Formula & Space group & System & Method & Remark & Result \\
\hline
CaCu2P2 & P4/nmm & (100) surface, 6.0 Å film & GGA-PBEsol & - & γ$_{surf}$ 0.98 J/m² \\
ZrIrCuAl & F-43m & neutral Ir vacancy, 32-atom cell, from the pure elements & MACE-MPA-0 (machine-learned potential) & - & E$_{form}$ 2.01 eV \\
B2 ScAu & - & (110) face, 4.7 Å thick & HSE & - & WF 3.81 eV \\
Cr4AlTe8 & F-43m & - & HSE & - & density of states N(E) averaged over approximately E$_F$ ± 0.4 eV 0.262 states/eV per atom; DOS spin polarization near E$_F$ 29.65 %; highest spin moment of any atom 3.401 μ_B \\
C1 Sc1 Sn1 Zr1 & P6$_3$mc, No. 186 & (10$\bar{1}$0) face, 11.6 Å thick & r2SCAN+SOC & - & WF 3.32 eV \\
Ba1 Ga2 Ge2 & P$\bar{3}$m1, No. 164 & (11$\bar{2}$0) face, 10.8 Å thick & LDA & - & γ$_{surf}$ 0.67 J/m² \\
Al3 Ga4 N8 Sc1 & Cm, No. 8 & neutral O interstitial, 32-atom supercell & HSE & - & calculated widest gap in the density of states around E$_F$ 4.055 eV; calculated ε(lowest unoccupied) − ε(highest occupied) 4.055 eV \\
Al3 Mo1 Sc4 & Fmmm, No. 69 & - & AM05 & doubtful: the average over energy may be far from the value at the Fermi level itself, and can even change the other way & density of states N(E) averaged over approximately E$_F$ ± 0.4 eV 0.691 states/eV per atom \\
YCu4Zn2 & I4/mmm & - & r²SCAN & - & density of states N(E) averaged over approximately E$_F$ ± 0.4 eV 0.402 states/eV per atom \\
In3Te & R-3m & (11-20) surface, 8.2 Å film & r²SCAN & - & WF 4.00 eV \\
PbCdSe2 & R3m & neutral Pb vacancy, 28-atom cell, from the pure elements & HSE & doubtful: it includes the strain energy of another functional's geometry & E$_{form}$ 3.02 eV \\
N4 Ta3 V1 & P$\bar{6}$m2, No. 187 & - & r2SCAN+D3(BJ) & doubtful: it includes the strain energy of another functional's geometry & ΔE$_f$ -1.36 eV/atom \\